Calculated properties

With rev-vdW-DF2//r²SCAN+rVV10, we obtain for the reaction [C2H5O]* + HfCp(NMe2)3 → NMe2* + [C2H5O]Hf(C5H5)(NMe2)2 (HfCp(NMe2)3 = (cyclopentadienyl)tris(dimethylamido)hafnium) at a full inhibitor layer of ethanol (bound by EtOH + OH* → C2H5O* + H2O; 5.9 per nm²), less one molecule per cell, on amorphous HfO2 with 6.7 OH/nm² (lateral cell area: 1.19 nm²) (remark: not checked against measurements; in the adsorbed product the ligand only bridges to the surface; one patch of a glass that a learned potential made) a reaction energy from the separated reactants to the adsorbed products of 1.97 eV.

With optB88-vdW//rev-vdW-DF2, we obtain for the reaction Hdmap* → dmap* + H* on Cu(111) (Hdmap: 1-dimethylamino-2-propanol, dmap: 1-dimethylamino-2-propoxide) (remark: not checked against measurements) a ΔE_r (each adsorbed species calculated separately) of -0.27 eV.

With RPBE//r²SCAN+rVV10, we obtain for the reaction SiMe3(NMe2) → SiMe3* + NMe2* (SiMe3(NMe2) = (dimethylamino)trimethylsilane) on W(110) surface covered by half a monolayer of oxygen on triply coordinated sites in a (2×1) pattern (lateral cell area: 1.13 nm²) (remark: not checked against measurements) a reaction energy from the separated reactants to the adsorbed products of 0.64 eV.

Calculations on the reaction O-H* + Ge2H6 → O-GeH2(GeH3)* + H2 on amorphous SiO2 with 4.1 OH/nm² (lateral cell area: 1.45 nm²) with rev-vdW-DF2//r²SCAN+rVV10 (remark: not checked against measurements; one patch of a glass that a learned potential made; the slab has a lower form) yield a reaction energy from the separated reactants to the adsorbed products of -0.41 eV, an energy of the separated products relative to the separated reactants of -0.40 eV and a gaseous product desorption energy of 0.01 eV.